| compound | case | theory | remark | result |
|---|---|---|---|---|
| In-Ga-O in the amorphous phase (In:Ga at. ratio 1:1) | O atom (bonded to 3 Ga; 2.88 Å from the defect) at interstitial H (charge -1; as H on metal; nearest metals In at 1.8 Å, Ga at 2.1 Å, In at 2.3 Å, Ga at 3.3 Å and In at 3.4 Å) | HSE06 on r2SCAN geometries | such values missed their lab check; a learned potential made the glass; usually not the lowest form at this charge | quadrupole coupling C_Q of ¹⁷O 5.37 MHz |
| amorphous InGaZnO_x (In/Ga/Zn molar ratio 3/1/2) | O atom (bonded to 3 In at 2.05 to 2.20 Å), no defects, quench #3 | r2SCAN with semicore states | such values missed their lab check; a learned potential made the glass | quadrupole coupling C_Q of ¹⁷O 3.07 MHz |
| In-Ga-O in the amorphous phase (In:Ga at. ratio 1:5) | O atom (bonded to 3 Ga; 2.35 Å from the defect) at an O vacancy holding one H (charge +1; as H on metal; the missing O was bonded to 3 Ga; nearest metals Ga at 2.0 Å, Ga at 2.2 Å, Ga at 2.7 Å, Ga at 3.0 Å and Ga at 3.3 Å) | LAK on r2SCAN geometries | such values missed their lab check; a learned potential made the glass; includes a lasting rearrangement of the glass | quadrupole coupling C_Q of ¹⁷O 6.76 MHz |
| InGaZnO<sub>4</sub> (amorphous, low density, 4.75 g/cm³) | O atom (bonded to 2 In and 2 Ga; 2.95 Å from the defect) at an O vacancy holding one H (charge +1; as H on metal; the missing O was bonded to 3 In; nearest metals In at 1.9 Å, In at 2.1 Å, In at 2.1 Å, Zn at 3.2 Å and Zn at 3.4 Å) | LAK on r2SCAN geometries | such values missed their lab check; a learned potential made the glass | quadrupole coupling C_Q of ¹⁷O 1.84 MHz |
| Ga-Zn-O in the amorphous phase (Ga:Zn at. ratio 1:5) | O atom (bonded to 1 Ga and 3 Zn; 2.97 Å from the defect) at an O vacancy (charge 0; the missing O was bonded to 4 Zn; nearest metals Zn at 1.5 Å, Zn at 1.7 Å, Zn at 2.0 Å, Zn at 2.1 Å and Zn at 2.8 Å) | HSE06 on r2SCAN geometries | such values missed their lab check; a learned potential made the glass; the sign means little, as η is near 1 | quadrupole coupling C_Q of ¹⁷O 3.12 MHz |
| amorphous In<sub>2</sub>O<sub>3</sub> | O atom (bonded to 3 In at 2.09 to 2.23 Å), no defects, quench #1 | r²SCAN | such values missed their lab check; a learned potential made the glass | quadrupole coupling C_Q of ¹⁷O 2.26 MHz; field-gradient asymmetry η 0.78 |
| amorphous InGaZnO_x (In/Ga/Zn molar ratio 5/1/6) | O atom (bonded to 1 Ga and 2 Zn; 3.29 Å from the defect) at interstitial H (charge +1; as a hydroxyl; nearest metals Zn at 2.4 Å, Zn at 2.5 Å, In at 2.5 Å, Zn at 2.5 Å and Ga at 2.6 Å) | LAK on r2SCAN geometries | such values missed their lab check; a learned potential made the glass | quadrupole coupling C_Q of ¹⁷O 3.40 MHz |
| amorphous In-Ga-Zn oxide (In:Ga:Zn = 2:1:2) | O atom (bonded to 1 In, 1 Ga and 1 Zn at 1.83 to 2.28 Å), defect-free, quenched sample 4 | HSE06 on r2SCAN geometries | such values missed their lab check; a learned potential made the glass | quadrupole coupling C_Q of ¹⁷O 4.81 MHz |
| amorphous In-Ga oxide (In:Ga = 3:1) | O atom (bonded to 3 In and 1 Ga at 2.02 to 2.36 Å), defect-free, quenched sample 1 | HSE06 on r2SCAN geometries | such values missed their lab check; a learned potential made the glass | quadrupole coupling C_Q of ¹⁷O -2.58 MHz |
| amorphous InGaZnO_x (In/Ga/Zn molar ratio 2/2/1) | O atom (bonded to 3 In and 1 Ga at 1.89 to 2.32 Å), no defects, quench #7 | r²SCAN | such values missed their lab check; a learned potential made the glass | quadrupole coupling C_Q of ¹⁷O -2.90 MHz; field-gradient asymmetry η 0.89 |
| amorphous InGaZnO_x (In/Ga/Zn molar ratio 4/1/1) | O atom (bonded to 3 In; to 4 In without the defect; 3.24 Å from the defect) at an O vacancy holding two H (charge +2; as one H on metal and a hydroxyl; the missing O was bonded to 3 In and 1 Ga; nearest metals In at 2.2 Å, In at 2.2 Å, In at 2.3 Å, Ga at 2.4 Å and In at 3.1 Å) | HSE06 on r2SCAN geometries | such values missed their lab check; a learned potential made the glass | quadrupole coupling C_Q of ¹⁷O 3.88 MHz |
| Ga-Zn-O in the amorphous phase (Ga:Zn at. ratio 5:1) | O atom (bonded to 2 Ga and 1 Zn; 2.93 Å from the defect) at interstitial H (charge -1; as H on metal; nearest metals Ga at 1.6 Å, Ga at 2.5 Å, Ga at 2.8 Å, Ga at 3.0 Å and Ga at 3.3 Å) | HSE06 on r2SCAN geometries | such values missed their lab check; a learned potential made the glass; usually not the lowest form at this charge | quadrupole coupling C_Q of ¹⁷O 4.25 MHz |